With ωB97M-V/SMD//B3LYP-D4, we obtain for the fourth transition state in the aqueous cleavage of the Si-Si bond of SiF2-Si on an edge of a ten-atom cage cut from silicon and capped with H, as on a (100) face (a cluster model of silicon) by F⁻ with NH4⁺ (3 further explicit waters, etchant at 1 mol/L, its parts already together, associative path; at this point: H transfer) an intrinsic atomic orbital partial charge on the central silicon atom of 1.67 e and an IAO charge on the leaving Si of -0.25 e.

With ωB97M-V/SMD//B3LYP-D4, we obtain for the third intermediate in the aqueous cleavage of the Si-Ge bond of SiH2(GeH3)-GeH3 (a cluster model of SiGe) by F⁻ (2 further explicit waters, etchant at 1 mol/L, associative path; at this point: with the bond broken and a new group on the center) an intrinsic atomic orbital partial charge on the central silicon atom of 0.93 e and an IAO charge on the leaving Ge of -0.41 e.

With ωB97M-V/SMD//B3LYP-D4, we obtain for the fifth transition state in the aqueous cleavage of the Si-Si bond of SiF3-SiF3 (a cluster model of silicon) by F⁻ (3 further explicit waters, etchant at 1 mol/L, associative path; at this point: Si-O forms and 2 H transfers) an intrinsic atomic orbital partial charge on the central silicon atom of 2.08 e and an IAO charge on the leaving Si of 1.10 e.

With ωB97M-V/SMD//B3LYP-D4, we obtain for the second intermediate in the aqueous cleavage of the Si-H bond of Si(OH)-H on an edge of a ten-atom cage cut from silicon and capped with H, as on a (100) face (a cluster model of silicon) by water (helped by NH3) (3 further explicit waters, etchant at 1 mol/L, associative path; at this point: with the bond broken and a new group on the center) an intrinsic atomic orbital partial charge on the central silicon atom of 1.11 e and an IAO charge on the leaving H of -0.51 e.

With ωB97M-V/SMD//B3LYP-D4, we obtain for aqueous F⁻ + SiH2(GeH3)-GeH3 (SiGe cluster model), fourth transition state of Si-Ge bond cleavage (1 further explicit water, etchant at 1 mol/L, associative path; at this point: H transfer) an intrinsic atomic orbital partial charge on the central silicon atom of 0.96 e and an IAO charge on the leaving Ge of -0.12 e.

With ωB97M-V/SMD//B3LYP-D4, we obtain for the third transition state in the aqueous cleavage of the Si-Ge bond of SiH-Ge at a corner of a ten-atom cage cut from silicon and capped with H, as on a (111) face, with Si elsewhere (a cluster model of SiGe) by water (3 further explicit waters, in pure water, associative path; at this point: 2 H transfers) an intrinsic atomic orbital partial charge on the central silicon atom of 0.65 e and an IAO charge on the leaving Ge of -0.24 e.

Calculations on the third transition state in the aqueous cleavage of the Si-Si bond of SiF3-Si(SiH3)(GeH3)2 (a cluster model of SiGe) by HF (3 further explicit waters, etchant at 1 mol/L, associative path; at this point: Si-O forms and H transfer) with ωB97M-V/SMD//B3LYP-D4 yield an intrinsic atomic orbital partial charge on the central silicon atom of 2.17 e, an IAO charge on the leaving Si of -0.35 e and a Si-O Wiberg bond order (forming bond) of 0.11.